{"formula": "triclinic RbAlAs2S5", "sg": "P1, No. 1", "case": "Ge_As center", "xc": "the study of a defect (r²SCAN, against HSE06's band edges, with one trapped carrier's self-interaction removed)", "dopant formation energy at mid-gap [eV]": 0.81}
{"formula": "orthorhombic ZnAlPS", "sg": "Pca21, No. 29", "case": "Be_Al center", "xc": "the study of a defect (r²SCAN, against HSE06's band edges)", "dopant formation energy at mid-gap [eV]": 0.45}
{"formula": "tetragonal RbSr2Y2Ge2O8(AsO4)", "sg": "I41/acd, No. 142", "case": "Ga_Ge center", "xc": "the study of a defect (r²SCAN, against HSE06's band edges, with one trapped carrier's self-interaction removed)", "dopant formation energy at mid-gap [eV]": 0.99}
{"formula": "rhombohedral KSc(CO3)2", "sg": "R-3, No. 148", "case": "B_C center", "xc": "the study of a defect (r²SCAN, against HSE06's band edges, with one trapped carrier's self-interaction removed)", "dopant formation energy at mid-gap [eV]": 0.14}